| Formula | Space group | System | Functional | Remark | Surface energy γ [J m⁻²] | expt. |
|---|---|---|---|---|---|---|
| silicon carbide (SiC) | R3m, no. 160 | (101̄1) surface | r2SCAN | may be polar | 3.16 | SiC (hexagonal, P63mc): mean surface energy = 3 J/m² |
| (111̄)-oriented W₂ZnSrNa₈N₈ surface | C2, no. 5 | - | r2SCAN | may be polar | 0.76 | - |
| silver tantalate (AgTaO₃) | C2/c, no. 15 | (111̄) surface | r2SCAN | - | 0.81 | - |
| (111)-oriented pyrite-type nickel diphosphide surface | - | no spin | LDA | - | 1.59 | - |
| TaIr4Ge | C222 | (010) surface | r2SCAN | - | 0.73 | - |
| (101)-oriented GaIn₁₂Ag₅Zr₃₀ surface | I422, no. 97 | - | PBEsol | - | 1.69 | - |
| (211)-oriented AlNaSe₂ surface | I4̄2d, no. 122 | - | r2SCAN | - | 0.52 | - |
| (211)-oriented WTa₇Si₁₆ surface | I4/mmm, no. 139 | - | r2SCAN | - | 2.37 | - |
| (110)-oriented SnRu₄Ti₂Ge surface | I4₁/amd, no. 141 | - | r²SCAN+rVV10 | - | 2.61 | - |
| (101)-oriented ordered Sn₀.₀₂₅Ge₀.₆₂₅Si₀.₃₅ surface | P4̄, no. 81 | - | r2SCAN | - | 1.26 | - |
| (011̄4)-oriented Sn₂Ga₂₃As₁₁P₁₂ surface | P3m1, no. 156 | - | r2SCAN | - | 0.76 | - |
| (111)-oriented Pd₂Pb₂O₇ surface | Fd3̄m, no. 227 | - | r2SCAN | - | 0.76 | - |